Computed values

Compound & Symmetry & System & Functional & Remark & Result & measured \\
\hline
GaHfSn$_{2}$ & I4/mmm & - & PET-OMAD-S (machine-learned potential) & - & elastic modulus C$_{44}$ 16.84 GPa; highest zone-center phonon frequency of the computed cell 164.4 1/cm; Poisson's ratio (Voigt–Reuss–Hill average) 0.387 & - \\
ordered ZnSe$_{0.25}$Te$_{0.75}$ & R3m & - & MACE-MPA-0 (machine-learned potential) & - & cell volume per atom 28.3 Å³ per atom & - \\
AlGaSSe$_{2}$ & Imm2 & 1 + 1 superlattice & HSE06 & - & D$_{calc}$ 3.446 g/cm^3; average nearest-neighbor distance 2.296 Å; unit-cell edge length a 6.966 Å; b lattice parameter 7.023 Å; lattice parameter c 11.30 Å; Ga–neighbour distance averaged over the 4 closest atoms 2.399 Å & - \\
TaNbTe4 & P3m1 & 2 + 2 superlattice & PBEsol+DMFT & - & largest local d moment surviving at long times in the paramagnet 0.315 μ_B; max. d-shell μ$_{inst}$ 1.761 μ_B; quasiparticle mass renormalization 1.099 & - \\
Hf$_{2}$Si$_{2}$TaW & P2$_{1}$/m & 4 + 4 superlattice & PBEsol & - & density of states N(E) averaged over approximately E$_{F}$ ± 0.4 eV 0.307 states/eV per atom & - \\
Se$_{4}$SrY$_{2}$ & P2/m & - & WC & - & computed E$_{g}$ 1.16 eV & - \\
CCuInTbY & Pmm2 & 2 + 2 superlattice & SevenNet-0 (machine-learned potential) & - & cell volume per atom 20.4 Å³ per atom & - \\
MoSi2-type Au2Al & I4/mmm & - & RPA@r2SCAN & doubtful: it includes the strain energy of another functional's geometry & ΔE$_{f}$ -0.31 eV per atom & Au2Al (phase not stated): formation enthalpy -25 kcal/mol (298 K) \\
ScZr3P2 & I4mm & - & LDA & doubtful: it includes the strain energy of another functional's geometry & ΔE$_{f}$ -1.14 eV per atom & - \\
ordered HfTa$_{0.5}$Nb$_{0.5}$Mn$_{2}$ & P4/mmm & 1 + 1 superlattice & PBEsol & - & ΔE$_{f}$ -0.21 eV per atom & - \\
MgS$_{2}$Se$_{2}$Sr$_{3}$ & P4mm & 2 + 2 superlattice & WC & - & hole effective mass m$_{h}$* harmonically averaged over directions 0.463 mₑ & - \\
WV4 & I4/m & - & MS2 & doubtful: it includes the strain energy of another functional's geometry & ΔE$_{f}$ -0.04 eV per atom & - \\
MgAl2Se4 & P-42m & - & HSE06 & - & unit-cell edge length a 5.455 Å; lattice parameter c 5.947 Å; D$_{calc}$ 3.699 g/cm^3; average nearest-neighbor distance 2.431 Å; Al–neighbour distance averaged over the 4 closest atoms 2.408 Å & - \\
BiCdHSr & P4/nmm & - & rev-vdW-DF2 & - & optical absorption threshold at 10 per micron 1.479 eV; reflectance (589 nm) 49.35 %; k (589 nm) 2.029; index of refraction n for 193 nm light 0.750; k (193 nm) 1.657 & - \\
ordered MnFe$_{2}$Sn$_{0.5}$Si$_{0.5}$ & P4/nmm & 2 + 2 superlattice & PBEsol & - & cell volume per atom 11.6 Å³ per atom & - \\
Cs2NiRhS4 & P2/c & 2 + 2 superlattice & r²SCAN & - & Rh–neighbour distance averaged over the 6 closest atoms 2.421 Å; Ni–neighbour distance averaged over the 6 closest atoms 2.420 Å & - \\
Al2Te3 & I41md & - & mBJ & - & computed E$_{g}$ 2.29 eV & Al2Te3 (phase not stated): band gap 2.5 eV \\
CeClSe & P4/nmm & - & BEEF-vdW & - & net magnetic moment μ 0.33 μ_B/atom & - \\
ordered Hf$_{0.5}$Ti$_{0.5}$In$_{0.5}$Al$_{0.25}$Ga$_{0.25}$ & Pmm2 & 1 + 1 superlattice & PBEsol & - & density of states N(E) averaged over approximately E$_{F}$ ± 0.4 eV 0.730 states/eV per atom & - \\
La$_{2}$S$_{3}$ & P2$_{1}$/m & - & GW (G0W0 from r2SCAN) & - & optical absorption threshold at 10 per micron 3.462 eV; reflectance (589 nm) 22.33 %; index of refraction n for 589 nm light 2.792; k (589 nm) 0.011; index of refraction n for 193 nm light 2.663; k (193 nm) 1.756 & La2S3 (γ, Th3P4-defect structure, I-43d): refractive index 2.8 (at 550 nm) \\
Al$_{4}$CoNiPt$_{2}$ & Pmmm & - & HSE06 & - & computed E$_{g}$ 0.00 eV & - \\
Mg2HgAs2 & P3m1 & - & r²SCAN & - & ΔE$_{f}$ -0.43 eV per atom & - \\
NbPt$_{2}$ & Immm & - & r²SCAN & - & ΔE$_{f}$ -0.78 eV per atom & - \\
Ba$_{2}$NbO$_{6}$Zr & P4/mmm & 1 + 1 superlattice & optB88-vdW & - & density of states N(E) averaged over approximately E$_{F}$ ± 0.4 eV 0.249 states/eV per atom & - \\